Simulation summary

crystal	case	functional	remark	result
alpha-quartz silicon(IV) oxide	C_Si–Li_i center, charge +1, atom: C with 4 O at 1.37 to 1.43 Å, part of the defect	PBEsol ΔSCF on r2SCAN geometries	such values missed their lab check	core-level C 1s binding-energy shift (relative to C on Si's site at charge 0) 1.13 eV
hydroxylated monoclinic HfO2(-111), with 2.3 terminal OH and 2.3 bridging OH per nm²	C atom (in C5H13O2Si; bonded to 3 H and O; one of 2 alike) of the adsorbed product of the step O-H* + Si(nPr)(OMe)3 → O-Si(nPr)(OMe)2* + MeOH, coverage 0.76 per nm²	PBEsol ΔSCF on r2SCAN+rVV10 geometries	not checked against measurements; the product may have lower forms	core-level C 1s binding-energy shift (relative to C bonded to 3 H and O in gaseous Si(nPr)(OMe)3) -1.04 eV
uncovered (111) face of copper	C atom (bonded to 3 H and N; one of 2 alike) of intact adsorbed 1,3-dimethylimidazol-2-ylidene, coverage 1.14 per nm²	RPBE ΔSCF on r2SCAN+rVV10 geometries	not checked against measurements; the hole is probably overscreened in this small cell	core-level C 1s binding-energy shift (relative to C bonded to 3 H and N in gaseous IMe, after adding the adsorbate-free surface's work function) -0.85 eV
hydroxylated anatase TiO2(001), with 4.7 terminal OH per nm²	C atom (in C6H19N2Si, which has no bond to the surface; bonded to 3 H and N; C-N 1.49 Å; one of 3 alike) of reacted SiMe2(NMe2)2 (turned into C6H19N2Si (with H from the slab, with no bond to the surface)), coverage 0.78 per nm²	r2SCAN ΔSCF on r2SCAN+rVV10 geometries	not checked against measurements; the real surface's full reconstruction is left out; other products may be lower	core-level C 1s binding-energy shift (relative to C bonded to 3 H and N in gaseous SiMe2(NMe2)2) 0.98 eV; initial-state part of the C 1s shift (relative to C bonded to 3 H and N in gaseous SiMe2(NMe2)2) 2.02 eV; final-state (screening) part of the C 1s shift (relative to C bonded to 3 H and N in gaseous SiMe2(NMe2)2) -1.04 eV
Ru(0001), with a quarter layer of O in hcp hollows (2×2)	C atom (in C8H13Pt; bonded to 3 H and Pt; one of 2 alike) of the adsorbed product of the step Pt(MeCp)Me3 → Pt(MeCp)Me2* + Me*, coverage 0.99 per nm²	PBEsol ΔSCF on r2SCAN+rVV10 geometries	not checked against measurements; the product may have lower forms	core-level C 1s binding-energy shift (relative to C bonded to 3 H and Pt in gaseous Pt(MeCp)Me3, after adding the adsorbate-free surface's work function) -0.42 eV
OH/H-terminated Si(100)-(2×1) (one of each per dimer, all OH on the same side of the dimer row)	C atom (in C12H33HfN4; bonded to 2 H, N and C; C-N 1.48 Å, C-C 1.51 Å) of reacted Hf(NEtMe)4 (turned into C12H33HfN4 (with H from the slab, on O)), coverage 0.42 per nm²	r2SCAN ΔSCF on r2SCAN+rVV10 geometries	not checked against measurements; other products may be lower	core-level C 1s binding-energy shift (relative to C bonded to 2 H, N and C in gaseous Hf(NEtMe)4) -0.19 eV; initial-state part of the C 1s shift (relative to C bonded to 2 H, N and C in gaseous Hf(NEtMe)4) 0.75 eV; final-state (screening) part of the C 1s shift (relative to C bonded to 2 H, N and C in gaseous Hf(NEtMe)4) -0.94 eV
Ir(111) with a quarter monolayer of O adsorbed at fcc hollows in a (2×2) pattern	C atom (bonded to H, 2 C and Ir, and to Ir of the surface) of intact adsorbed (1,3-cyclohexadiene)(methylcyclopentadienyl)iridium, coverage 0.98 per nm²	RPBE ΔSCF on r2SCAN+rVV10 geometries	not checked against measurements	core-level C 1s binding-energy shift (relative to C bonded to H, 2 C and Ir in gaseous Ir(MeCp)(chd), 1.43, 1.44 and 2.19 Å from its heavy neighbours, after adding the adsorbate-free surface's work function) 0.55 eV
bare amorphous InGaZnO4	C atom (bonded to 3 H and Zn, and to Zn of the surface) of intact adsorbed ZnMe2, coverage 0.86 per nm²	PBEsol ΔSCF on r2SCAN+rVV10 geometries	not checked against measurements; one small patch, and a learned potential made the glass; at best metastable, as a reacted form is lower	core-level C 1s binding-energy shift (relative to C bonded to 3 H and Zn in gaseous ZnMe2) 0.56 eV
4H-carborundum	B_Si–O_i center, 4H polytype, charge -1, on the Si site with 4 C at 1.89 to 1.90 Å, atom: C with 1 O at 1.42 Å and 3 Si at 1.85 to 1.86 Å, 1.4 Å from the defect	HSE06 ΔSCF on r2SCAN geometries	such values missed their lab check	core-level C 1s binding-energy shift (relative to the same site in the perfect crystal) 0.54 eV; core-level C 1s binding-energy shift (relative to the mean over C's sites in the perfect crystal) 0.57 eV
uncovered (110) face of molybdenum	C atom (in C2H5; bonded to 3 H and C, and to Mo of the surface) of the adsorbed product of the step ZnEt2 → ZnEt* + Et*, coverage 0.89 per nm²	PBEsol ΔSCF on r2SCAN+rVV10 geometries	not checked against measurements; the product may have lower forms	core-level C 1s binding-energy shift (relative to C bonded to 3 H and C in gaseous ZnEt2, after adding the adsorbate-free surface's work function) -0.72 eV
(0001)-oriented β-Si3N4 with surface concentrations of 6.0 × 10¹⁴ NH2/cm² and 6.0 × 10¹⁴ NH/cm²	C atom (bonded to 3 H and In; one of 3 alike) of intact adsorbed InMe3, coverage 0.67 per nm²	HSE06 ΔSCF on r2SCAN+rVV10 geometries	not checked against measurements	core-level C 1s binding-energy shift (relative to C bonded to 3 H and In in gaseous InMe3) -2.19 eV
bare W(110)	C atom (bonded to 3 H and N; one of 2 alike) of intact adsorbed SiMe3(NMe2), coverage 0.88 per nm²	PBEsol ΔSCF on r2SCAN+rVV10 geometries	not checked against measurements	core-level C 1s binding-energy shift (relative to C bonded to 3 H and N in gaseous SiMe3(NMe2), after adding the adsorbate-free surface's work function) -0.59 eV
β-gallia	C_i, charge +2, atom: C with 2 O at 1.27 to 1.31 Å and 1 Ga at 1.96 Å, part of the defect	r2SCAN ΔSCF	such values missed their lab check; less sure, as charge may have moved towards the hole	core-level C 1s binding-energy shift (relative to interstitial C at charge +4) -3.32 eV; final-state (screening) part of the C 1s shift (relative to interstitial C at charge +4) -0.23 eV
pristine RuAl(110)	C atom (in C4F3; bonded to 2 C, and to Ru of the surface) of reacted hexafluorobutadiene (split into 3 × F (on Al and Ru) and C4F3 (on Al and Ru)), coverage 1.00 per nm²	RPBE ΔSCF on r2SCAN+rVV10 geometries	not checked against measurements; other products may be lower	core-level C 1s binding-energy shift (relative to C bonded to 2 C and F in gaseous C4F6, after adding the adsorbate-free surface's work function) -5.00 eV
amorphous Al2O3 with a surface OH density of 7.2 nm⁻²	C atom (in CHO2; bonded to H and 2 O) of reacted HCOOH (split into CHO2 (on Al) and H (on O)), coverage 0.90 per nm²	r2SCAN ΔSCF on r2SCAN+rVV10 geometries	not checked against measurements; one small patch, and a learned potential made the glass; the surface is metastable, as it has a lower form; other products may be lower; less sure, as electrons probably drifted into a level that the hole pulls down	core-level C 1s binding-energy shift (relative to C bonded to H and 2 O in gaseous HCOOH) -1.48 eV; final-state (screening) part of the C 1s shift (relative to C bonded to H and 2 O in gaseous HCOOH) -1.48 eV
pristine NiAl(110)	C atom (bonded to 2 H, N and C; one of 2 alike) of intact adsorbed HNEt2, coverage 1.08 per nm²	PBEsol ΔSCF on r2SCAN+rVV10 geometries	not checked against measurements; the hole is probably overscreened in this small cell	core-level C 1s binding-energy shift (relative to C bonded to 2 H, N and C in gaseous HNEt2, after adding the adsorbate-free surface's work function) -0.50 eV
bare C54-phase TiSi2(001)	C atom (bonded to 3 H and C, and to Ti of the surface) of intact adsorbed C2H6, coverage 0.64 per nm²	r2SCAN ΔSCF on r2SCAN+rVV10 geometries	not checked against measurements; the thin slab distorts; the surface is metastable, as it has a lower form	core-level C 1s binding-energy shift (relative to C bonded to 3 H and C in gaseous C2H6, after adding the adsorbate-free surface's work function) -1.58 eV; initial-state part of the C 1s shift (relative to C bonded to 3 H and C in gaseous C2H6, after adding the adsorbate-free surface's work function) 1.06 eV; final-state (screening) part of the C 1s shift (relative to C bonded to 3 H and C in gaseous C2H6, after adding the adsorbate-free surface's work function) -2.64 eV
heterostructure of SiO2 on 4H-SiC with (11-20) substrate orientation	C atom (bonded to 1 F at 1.42 Å and 3 Si at 1.85 to 1.89 Å; bonded to the added F; 0.8 Å into the 4H-SiC from the interface) at a C dangling bond (backed by three Si) with added F (charge 0; 0.2 Å into the 4H-SiC from the interface) in a stack	PBEsol ΔSCF on HSE06 geometries	atoms' shifts narrowly missed their lab check; one small model of the interface	core-level C 1s binding-energy shift (relative to the mean line inside the 4H-SiC without the defect) 1.76 eV; initial-state part of the C 1s shift (relative to the mean line inside the 4H-SiC without the defect) 1.28 eV; final-state (screening) part of the C 1s shift (relative to the mean line inside the 4H-SiC without the defect) 0.48 eV